Simulation summary

Au2 Mn1 Sn1 in #123 was studied in r2SCAN, where its permittivity at 633 nm (ε1) equals -16 and its permittivity at 633 nm (ε2) equals 26.
B4 V1 W2 in #71 was studied in r2SCAN, where its energy of formation equals -0.53 eV/atom.
Cu2 Sc1 Y1 in #38 was studied in r2SCAN, where its plasma frequency equals 3.52 eV, its rms Fermi velocity equals 3.26 ×10⁵ m/s, its resistivity times mean free path equals 13.8 ×10⁻¹⁶ Ω m², its lowest plasma frequency equals 3.12 eV, its highest plasma frequency equals 3.92 eV and its resistivity times mean free path along best axis equals 11.1 ×10⁻¹⁶ Ω m².
Within r2SCAN, Ti2VRh in P4/mmm is found to have an interband ε2 (3 eV) of 19 and an interband ε2 (5 eV) of 9.9.